Computed values

At the DFT (r2SCAN) level, monoclinic Sc5Ni (C2/m) (under 2 GPa pressure) shows a DOS within ~0.2 eV of E_F of 1.233 states/eV per atom.
At the TASK level, tetragonal CaAgTeF (P4/nmm) (ε_[001] = +1%, uniaxial) (remark: doubtful) shows a hole effective mass (harmonic mean over directions) of 0.593 m0.
According to DFT (PBEsol), alpha-aluminum trihydride (under 15 GPa pressure) has an ε(0) of 14.2.
According to DFT (r2SCAN), K2Pd2CoS4 (Fmmm) (spins alternating (010) planes) (remark: doubtful: it includes the strain energy of another functional's geometry) has a total energy with respect to the ferromagnetically initialised solution of -5.65 meV per Co atom.
At the DFT (PBEsol) level, monoclinic Zn8S6TeSe (Pm) shows a formation energy per atom of -0.72 eV atom⁻¹.
According to HSE03+SOC, orthorhombic W2NiPt (Pmm2) (under 2 GPa pressure) has a calculated bandgap of 0.00 eV.
At the PBEsol+D3 level, In2BiSb (P-4m2) shows a formation energy per atom of -0.01 eV atom⁻¹.
At the mBEEF level, trigonal Pd2AuCuSn4 (P-3m1) shows a calculated bandgap of 0.00 eV.